Computed values

tetragonal Ca2LiSbO (space group P4/mmm); CAM-B3LYP; calculated band gap E_g 3.57 eV
chalcopyrite InLiTe2, +1.6% biaxial strain in the (110) plane; PBEsol+D3(BJ); calculated band gap E_g 1.48 eV; vs experiment: unstrained InLiTe2 (chalcopyrite, I-42d): band gap 1.46 eV